Simulation summary

[SevenNet-0 (machine-learned potential)] tetragonal Al2Ru5Ti3 in P4/mmm: shear modulus (Hill average) = 64.97 GPa, Young's modulus (Hill average) = 177.0 GPa, elastic constant C11 = 304.0 GPa, elastic constant C12 = 165.7 GPa, elastic constant C13 = 172.7 GPa, elastic constant C33 = 296.8 GPa
[MACE-MPA-0 (machine-learned potential)] tetragonal CuIn3O in P4/mbm (remark: doubtful: it relaxed to a cell whose proportions differ from the given one's by over 8%): shear modulus (Hill average) = 44.77 GPa, Young's modulus (Hill average) = 116.5 GPa, elastic constant C11 = 157.2 GPa, elastic constant C12 = 133.4 GPa, elastic constant C13 = 17.16 GPa, elastic constant C33 = 233.4 GPa
[PET-MAD-S 1.6 (machine-learned potential)] monoclinic AlGa5N2Sb4 in C2: shear modulus (Hill average) = 40.09 GPa, Young's modulus (Hill average) = 101.2 GPa, Poisson's ratio (Hill average) = 0.263, longitudinal speed of sound in a polycrystal = 4.627 km/s, transverse speed of sound in a polycrystal = 2.625 km/s, elastic Debye temperature = 314.0 K
[r²SCAN] orthorhombic Pb2InPd2RuMg3 in Amm2, on the lattice of Mg3RuPd2InGe2: shear modulus (Hill average) = 44.09 GPa, Young's modulus (Hill average) = 121.5 GPa, Poisson's ratio (Hill average) = 0.378, longitudinal speed of sound in a polycrystal = 4.728 km/s, transverse speed of sound in a polycrystal = 2.095 km/s, elastic Debye temperature = 274.7 K
[SevenNet-0 (machine-learned potential)] RbSnBi in P63mc: shear modulus (Hill average) = 6.21 GPa, Young's modulus (Hill average) = 15.72 GPa, elastic constant C11 = 21.43 GPa, elastic constant C12 = 8.03 GPa, elastic constant C13 = 6.11 GPa, elastic constant C33 = 17.97 GPa
[MACE-MPA-0 (machine-learned potential)] hexagonal Ni3Ti4 in P6/mmm: shear modulus (Hill average) = 55.80 GPa, Young's modulus (Hill average) = 148.8 GPa, elastic constant C11 = 263.0 GPa, elastic constant C12 = 109.5 GPa, elastic constant C13 = 105.1 GPa, elastic constant C33 = 189.0 GPa
[r²SCAN] WCo2Pt in P4/mmm (remark: doubtful: a missing or small moment may come from starting with too little spin, or none): shear modulus (Hill average) = 147.7 GPa, Young's modulus (Hill average) = 381.4 GPa, elastic constant C11 = 480.3 GPa, elastic constant C12 = 219.7 GPa, elastic constant C13 = 233.1 GPa, elastic constant C33 = 412.8 GPa
[PET-OMAD-S (machine-learned potential)] BAlPSb in P-4m2: shear modulus (Hill average) = 35.41 GPa, Young's modulus (Hill average) = 93.61 GPa, elastic constant C11 = 139.3 GPa, elastic constant C12 = 43.81 GPa, elastic constant C13 = 67.46 GPa, elastic constant C33 = 161.5 GPa
[PET-OMat-S (machine-learned potential)] tetragonal Zn2AuEuGe in I4mm: shear modulus (Hill average) = 25.58 GPa, Young's modulus (Hill average) = 67.90 GPa, elastic constant C11 = 96.40 GPa, elastic constant C12 = 33.18 GPa, elastic constant C13 = 59.99 GPa, elastic constant C33 = 103.1 GPa
[GGA-PBEsol] CsNa2Bi in Fm-3m, on the lattice of CsNa2Sb: shear modulus (Hill average) = 12.40 GPa, Young's modulus (Hill average) = 31.16 GPa, elastic constant C11 = 41.91 GPa, elastic constant C12 = 11.05 GPa, elastic constant C44 = 10.71 GPa
[PET-OMat-S (machine-learned potential)] tetragonal Ni3Pd2Fe3Mn2 in P4/mmm: shear modulus (Hill average) = 66.45 GPa, Young's modulus (Hill average) = 175.9 GPa, elastic constant C11 = 264.2 GPa, elastic constant C12 = 68.67 GPa, elastic constant C13 = 151.5 GPa, elastic constant C33 = 244.1 GPa
[DFT-LDA] Pb2SBr2 in R-3m: shear modulus (Hill average) = 16.86 GPa, Young's modulus (Hill average) = 43.81 GPa, elastic constant C11 = 64.32 GPa, elastic constant C12 = 22.69 GPa, elastic constant C13 = 27.39 GPa
[PET-OMat-S (machine-learned potential)] hexagonal AlCoMg2 in P63/mmc, on the lattice of Mg2PtAl: shear modulus (Hill average) = 28.70 GPa, Young's modulus (Hill average) = 73.21 GPa, elastic constant C11 = 96.18 GPa, elastic constant C12 = 48.87 GPa, elastic constant C13 = 34.07 GPa, elastic constant C33 = 72.37 GPa
[r²SCAN] rhombohedral TlSbF6 in R-3m, started as R-3m: shear modulus (Hill average) = 8.40 GPa, Young's modulus (Hill average) = 22.53 GPa, elastic constant C11 = 44.68 GPa, elastic constant C12 = 20.73 GPa, elastic constant C13 = 10.84 GPa
[PET-MAD-S 1.6 (machine-learned potential)] rhombohedral SnGe14Si in R3m: shear modulus (Hill average) = 35.22 GPa, Young's modulus (Hill average) = 88.41 GPa, elastic constant C11 = 110.9 GPa, elastic constant C12 = 37.69 GPa, elastic constant C13 = 30.80 GPa, elastic constant C33 = 121.4 GPa
[MACE-MPA-0 (machine-learned potential)] VWB4 in Pmma: shear modulus (Hill average) = 190.1 GPa, Young's modulus (Hill average) = 470.4 GPa, Poisson's ratio (Hill average) = 0.237, longitudinal speed of sound in a polycrystal = 7.722 km/s, transverse speed of sound in a polycrystal = 4.533 km/s, elastic Debye temperature = 738.4 K